Simulation summary

HSE06 predicts that Ir3CoSi2 (Pmc2_1, no. 26) has a density of electronic states g(E) within roughly 0.4 eV on either side of the Fermi level of 0.355 states/eV per atom, a spin polarization around the Fermi energy of 15.83 % and a maximum local spin moment of 1.644 μ_B.

HSE06 predicts that Br on the B site (site 1 of 2) in beta-molybdenum diboride (R-3m, no. 166) (1 of 16 replaced) has a density of electronic states g(E) within roughly 0.4 eV on either side of the Fermi level of 0.199 states/eV per atom.

rSCAN predicts that PdAl2 (Fm-3m, no. 225) has a density of electronic states g(E) within roughly 0.4 eV on either side of the Fermi level of 0.368 states/eV per atom.

WC gives D019 Ni3In a density of electronic states g(E) within roughly 0.4 eV on either side of the Fermi level of 1.292 states/eV per atom, a spin polarization around the Fermi energy of -7.89 % and a maximum local spin moment of 0.080 μ_B.